{"formula": "(001)-oriented polar orthorhombic HfO2 (space group Pca2_1) between short-circuited (110)-oriented tungsten electrodes", "case": "8 cation planes thick, bcc W strained to fit the film, abrupt single-domain model, polarization counted from cubic fluorite, with 1/2 O added and 1/2 H added for each outermost cation at its top interface, polarized away from the top interface", "xc": "RPBE on r²SCAN+rVV10 geometries", "remark": "not checked against measurements", "out-of-plane electric field Ez inside the film (negative if antiparallel to P) [MV/cm]": 1.8}